Calculated properties

At the PBE+D3(BJ) level, ScBiSb2Te6 [Pm] shows an effective mass of electrons of 0.29 m0. At the PBE+rVV10L level, a neutral Cu vacancy defect (VCu) in InCu3O2 [R-3m] (24-atom simulation cell, with respect to the elemental phases) (remark: doubtful: it includes the strain energy of another functional's geometry) shows a defect formation energy of 0.02 eV.